Simulation summary

At the r2SCAN+rVV10 level, the (0001) surface of rhombohedral BaPb2As2 (space group R-3m) shows an ionization energy of 3.67 eV. At the r2SCAN level, a V_Cd[0] center in orthorhombic SrPdCd4 (space group Cmcm) (Cd-rich) shows an E_form of 0.75 eV.